DFT results

a-SiO2 with a surface OH coverage of 4.1 per nm², reaction O-H* + Hf(NMe2)4 → O-Hf(NMe2)3* + HNMe2 (Hf(NMe2)4 = tetrakis(dimethylamido)hafnium) at a full inhibitor layer of 1,2,4-triazole (bound by triazole + OH* → C2H2N3* + H2O; 3.4 per nm²), at a gas pressure of 10 Pa, in a 1.45 nm² simulation cell / transition-state theory on HSE06-D3(BJ)//r²SCAN+rVV10 (remark: not checked against measurements; a higher saddle may lie on the way; an unconfirmed saddle; one patch of a glass that a learned potential made; other bonds change too; the slab has a lower form; with estimated vibrations) / log10(net TOF / s⁻¹) at 150 °C, without competing reactions -6.4 / log10(net TOF / s⁻¹) at 250 °C, without competing reactions -6.2 / log10(net TOF / s⁻¹) at 350 °C, without competing reactions -5.9
amorphous Si3N4 surface with 4.3 NH2 nm⁻² and 4.3 NH nm⁻², reaction Ru(chd)(CO)3 → Ru(chd)(CO)2* + CO (Ru(chd)(CO)3 = tricarbonyl(1,3-cyclohexadiene)ruthenium) at a full inhibitor layer of acetic acid (bound by AcOH + NH2* → C2H3O2* + NH3; 4.3 per nm²), less one molecule per cell,, at a gas pressure of 10 Pa, in a 1.16 nm² simulation cell / transition-state theory on rev-vdW-DF2//r²SCAN+rVV10 (remark: not checked against measurements; an unconfirmed saddle; its edge-sharing tetrahedra may be unusually reactive; one patch of a glass that a learned potential made; the slab has a lower form; with estimated vibrations) / log10(net TOF / s⁻¹) at 150 °C, without competing reactions -13.8 / log10(net TOF / s⁻¹) at 250 °C, without competing reactions -11.2 / log10(net TOF / s⁻¹) at 350 °C, without competing reactions -9.5